Computed values

crystal, system, theory, remark, Q_Bader of Hf (ground state) [e], "final-state Bader charge of Hf, including the core-hole charge [e]"
"hydroxylated monoclinic HfO2(-111) surface (2.3 terminal OH/nm², 2.3 bridging OH/nm²)", "surface Hf atom (bonded to 7 O; 1.8 Å below the adsorbate-free surface's top heavy atom) beside intact adsorbed AlMeCl2, adsorption density 0.76 nm⁻²", r2SCAN on r2SCAN+rVV10 geometries, a bond of the surface opens, 2.67, 2.82